DFT results

Crystal  Space group  Case  Theory  Remark  Result
ordered AgCuAl2Te3.75S0.25 (2-10)  P1  -  DFT-r2SCAN  -  surface energy σ 0.35 J/m²
zinc blende MgTe  -  Zn(i) center  r²SCAN+rVV10, against HSE06's band edges  -  donor depth below E_c 1.71 eV; energy separation between the deepest defect level and the nearest band edge 1.62 eV
Pt3Sc2Sr (102)  Pnma  -  the study of a molecule's splitting in DFT (r²SCAN, on a path from the gas that only a learned potential relaxed)  on (102)  r2SCAN H2S(g) dissociative chemisorption barrier 0.00 eV
Pt3B  P6322  (10-10) surface  DFT-r2SCAN  -  surface energy σ 1.56 J/m²